Simulation summary

## non-crystalline SiO$_2$ with 4.1 surface OH groups per square nanometer, reaction O-H* + HfCl4 → O-HfCl3* + HCl at a full inhibitor layer of (3-aminopropyl)triethoxysilane (bound by APTES + H* → SiC7H18NO2* + C2H6O; 1.4 per nm²), less one molecule per cell,, 1.45 nm² supercell, gas pressure 10 Pa
transition-state theory on HSE06-D3(BJ)//r²SCAN+rVV10 results
remark: not checked against measurements; one patch of a glass that a learned potential made; the slab has a lower form; with estimated vibrations
Arrhenius parameter E$_a$ for the rate constant from the adsorbed state at 250 °C: 0.85 eV
log10 of the forward rate constant from the adsorbed state (s⁻¹) at 250 °C: 4.9
decadic logarithm of the reverse reaction rate constant, k in s⁻¹, at 250 °C: 12.3
log10 γ (γ = reaction probability per collision) at 250 °C: 0.0

## amorphous Si3N4 with 4.3 NH2 and 4.3 NH per nm², reaction N-H* + Mo(NtBu)2(NMe2)2 → N-Mo(NtBu)2(NMe2)* + HNMe2 (Mo(NtBu)2(NMe2)2 = bis(tert-butylimido)bis(dimethylamido)molybdenum) at a full inhibitor layer of acetic acid (bound by AcOH + NH2* → C2H3O2* + NH3; 4.3 per nm²), less one molecule per cell,, 1.16 nm² cell, gas at 10 Pa
transition-state theory on optB88-vdW//r²SCAN+rVV10 results
remark: not checked against measurements; an unconfirmed saddle; its edge-sharing tetrahedra may be unusually reactive; one patch of a glass that a learned potential made; the slab has a lower form; with estimated vibrations
Arrhenius parameter E$_a$ for the rate constant from the adsorbed state at 250 °C: 1.63 eV
log10 of the forward rate constant from the adsorbed state (s⁻¹) at 250 °C: -6.4
decadic logarithm of the reverse reaction rate constant, k in s⁻¹, at 250 °C: 9.8
log10 γ (γ = reaction probability per collision) at 250 °C: -15.0